{"formula": "(11-1)-oriented Zn2Si2AsP3 surface", "sg": "C2", "case": "ZnP-terminated, with SiP beneath, from the bulk band edges", "xc": "HSE06", "electron affinity χ [eV]": 3.83}
{"formula": "(001)-oriented Cu10Hg3Zn2Sn5S20 surface", "sg": "C2", "case": "terminated by half a layer of Hg, with S, Cu, S, Sn, S, Cu, S, Hg, S, Cu, S, Sn and S beneath, from the bulk band edges", "xc": "r²SCAN", "electron affinity χ [eV]": 4.86}
{"formula": "(100)-oriented rubidium dihydrogen phosphite surface", "sg": "P21/c", "case": "H-terminated, with HO, P (out of RbPO), half a layer of O, RbO (out of RbPO), H and O beneath, from the bulk band edges", "xc": "HSE06", "electron affinity χ [eV]": -1.36}
{"formula": "(001)-oriented MgCdSi2P4 surface", "sg": "I-4", "case": "terminated by half a layer of P, with MgSi beneath, from the bulk band edges", "xc": "HSE06", "electron affinity χ [eV]": 4.12}